1. CuPt-ordered InGaP2 in R3m: r²SCAN calculated density 4.46 g cm⁻³, energy relative to competing phases 41 meV per atom, cohesive energy Ec 3.41 eV atom⁻¹
2. Ag₂HgSnTe₃S in Cm, #8: r2SCAN+rVV10 calculated density 6.44 g cm⁻³, energy relative to competing phases 46 meV per atom, cohesive energy Ec 2.81 eV atom⁻¹
3. Zn3In2F8 in C2/m: r2SCAN+rVV10 calculated density 4.48 g cm⁻³, energy relative to competing phases 62 meV per atom, cohesive energy Ec 3.68 eV atom⁻¹
4. Na₃₂Mn₇NbO₃₂ in P1, #1: r2SCAN+U calculated density 2.95 g cm⁻³, energy relative to competing phases 35 meV per atom
5. Na₈Tl₇Ni₈InF₄₈ in P312, #149: HSE06 calculated density 5.05 g cm⁻³, energy relative to competing phases 14 meV per atom
6. Li2Cu3Ge in R-3m: r2SCAN+rVV10 calculated density 5.63 g cm⁻³, energy relative to competing phases 63 meV per atom, cohesive energy Ec 3.44 eV atom⁻¹, electronic DOS g(EF) 0.34 per eV per atom
7. LiIr₄Al₃ in I4/mmm, #139: r²SCAN calculated density 13.65 g cm⁻³, energy relative to competing phases 12 meV per atom, cohesive energy Ec 6.00 eV atom⁻¹, electronic DOS g(EF) 0.23 per eV per atom
8. TiTa₄₄B₉₀ in C2/m, #12: r²SCAN calculated density 12.14 g cm⁻³, energy relative to competing phases 61 meV per atom, cohesive energy Ec 7.45 eV atom⁻¹, electronic DOS g(EF) 0.30 per eV per atom
9. LaCu₄ in I-4m2, #119: r²SCAN calculated density 7.88 g cm⁻³, energy relative to competing phases 8 meV per atom, cohesive energy Ec 4.04 eV atom⁻¹, electronic DOS g(EF) 0.45 per eV per atom
10. MgP₂ in Pna2₁, #33: r²SCAN calculated density 2.07 g cm⁻³, energy relative to competing phases 63 meV per atom, cohesive energy Ec 3.31 eV atom⁻¹
11. Cs₂SrCl₄ in I4/mmm, #139: r²SCAN calculated density 2.97 g cm⁻³, energy relative to competing phases 16 meV per atom, cohesive energy Ec 3.70 eV atom⁻¹
12. BiGe₂Te₄ in C2/m, #12: r2SCAN+rVV10 calculated density 6.62 g cm⁻³, energy relative to competing phases 112 meV per atom, cohesive energy Ec 3.00 eV atom⁻¹, electronic DOS g(EF) 0.36 per eV per atom
13. LiPd₂Bi in Fm-3m, #225: r²SCAN calculated density 10.38 g cm⁻³, energy relative to competing phases 0 meV per atom, cohesive energy Ec 3.44 eV atom⁻¹, electronic DOS g(EF) 0.41 per eV per atom
14. protoenstatite (magnesium metasilicate): r²SCAN calculated density 3.10 g cm⁻³, energy relative to competing phases 6 meV per atom, cohesive energy Ec 6.04 eV atom⁻¹ [experiment: density = 3.101 g/cm³ (protoenstatite, X-ray density)]
15. RhCu₂ in P-3m1, #164: vdW-DF-cx calculated density 10.29 g cm⁻³, energy relative to competing phases 45 meV per atom, electronic DOS g(EF) 0.89 per eV per atom
16. CoGa₂Al₆ in P-62m, #189: r²SCAN calculated density 4.25 g cm⁻³, energy relative to competing phases 54 meV per atom, cohesive energy Ec 3.67 eV atom⁻¹, electronic DOS g(EF) 0.26 per eV per atom